First-principles data

crystal & space group & system & theory & remark & result & expt. \\
\hline
half-Heusler ErAuPb & - & - & r²SCAN & - & lattice vibrational free energy at 50 K 16 meV per atom; lattice vibrational free energy at 100 K 9 meV per atom; lattice vibrational free energy at 200 K -22 meV per atom; lattice vibrational free energy at 298 K -64 meV per atom; lattice vibrational free energy at 600 K -239 meV per atom; lattice vibrational free energy at 1000 K -531 meV per atom & - \\
gamma-calcium sulfate & P6222 & - & HSE06 & - & electronic part of the relative permittivity (εel) 2.28; index of refraction (n) 1.51; birefringence 0.061; electronic zero-frequency reflectivity R(0) 0.041; electronic polarizability αe 6.31 Å³ per formula unit & refractive index 1.505 (soluble anhydrite); CaSO4 (anhydrite, Cmcm): electronic permittivity 2.5 (polycrystal, optical frequencies), size of the birefringence 0.044 (at 589 nm) \\
Li2MnSiO4 & Pmn21 & - & r2SCAN+U and HSE06 & - & electronic part of the relative permittivity (εel) 2.84; ionic part of the relative permittivity 3.56; index of refraction (n) 1.68; birefringence 0.045; electronic zero-frequency reflectivity R(0) 0.065; electronic polarizability αe 7.60 Å³ per formula unit & - \\
Nb3SeI3Br4 & P3m1 & T = 300 K & r2SCAN+rVV10 & - & lattice contribution to the thermal conductivity along a within one grain of size 100 nm 2.5 W m-1 K-1; κL ∥ b (within one 100 nm grain) 2.5 W m-1 K-1; lattice thermal conductivity along the c axis within a single 100 nm grain 0.54 W m-1 K-1 & - \\
CsAu3S2 & P-3m1 & - & r2SCAN + spin-orbit coupling & - & S_undoped(900 K) -266 μV K⁻¹ & - \\
Te2O5 & P21 & holes & r2SCAN + spin-orbit coupling & - & (S²σ/τ)_max at T = 300 K 9.7 ×10¹⁰ W/(m K² s); (S²σ/τ)_max at T = 600 K 17 ×10¹⁰ W/(m K² s); (S²σ/τ)_max at T = 900 K 22 ×10¹⁰ W/(m K² s) & - \\
strontium borohydride & Pbcn & n-type carriers & HSE06 + spin-orbit coupling & - & peak τ-scaled power factor σS²/τ at 300 K under the constraint abs(S) ≥ 100 μV K⁻¹ 9.5 ×10¹⁰ W/(m K² s) & - \\
Ba2MnHfSe5 & Cmc21 & - & r2SCAN+rVV10 & - & lattice vibrational free energy at 50 K 22 meV per atom; lattice vibrational free energy at 100 K 16 meV per atom; lattice vibrational free energy at 200 K -10 meV per atom; lattice vibrational free energy at 298 K -48 meV per atom; lattice vibrational free energy at 600 K -206 meV per atom; lattice vibrational free energy at 1000 K -477 meV per atom & - \\
CaMgGe (calcium magnesium germanide) & Pnma & - & r2SCAN + spin-orbit coupling & The undoped crystal's own electrons and holes change the coefficient by 10 μV/K or more up to 10¹⁸ per cm³ at 300 K, up to 10¹⁹ at 600 K and up to 10²⁰ at 900 K, and the second set's often at heavier doping and lower temperature too. Those values, of which some even have their sign reversed, hang on the gap, and on giving electrons and holes the same relaxation time. r2SCAN usually makes a gap too narrow. HSE06 gives these bands a gap of 0.27 eV & S (undoped, τ ∝ 1/DOS, 300 K) 275 μV K⁻¹; S (undoped, τ ∝ 1/DOS, 600 K) 140 μV K⁻¹; S (undoped, τ ∝ 1/DOS, 900 K) 94 μV K⁻¹ & - \\
CaHgO2 (calcium mercury oxide) & R-3m & - & r²SCAN & - & V/N 17 Å³ per atom & - \\
Ga7Te10 (gallium telluride) & R32 & n-type carriers & r2SCAN + spin-orbit coupling & The undoped crystal's own electrons and holes change the coefficient by 10 μV/K or more up to 10¹⁸ per cm³ at 900 K, and the second set's often at heavier doping and lower temperature too. Those values hang on the gap, and on giving electrons and holes the same relaxation time. r2SCAN usually makes a gap too narrow. In the DFT code and without spin-orbit coupling, HSE06 gives these bands a gap of 1.58 eV & Seebeck coefficient α for a doping density of 1e+18/cm³ at 300 K -615 μV K⁻¹; Seebeck coefficient α for a doping density of 1e+19/cm³ at 300 K -418 μV K⁻¹; Seebeck coefficient α for a doping density of 1e+20/cm³ at 300 K -225 μV K⁻¹; Seebeck coefficient α for a doping density of 1e+21/cm³ at 300 K -67 μV K⁻¹ & - \\
gamma-yttrium disilicate & - & - & r²SCAN & - & r.m.s. amplitude of vibration of oxygen parallel to the a axis at 298 K 0.091 Å; RMS atomic displacement (O, b axis, 298 K) 0.089 Å; root-mean-square displacement of oxygen along the c axis at 298 K 0.093 Å & - \\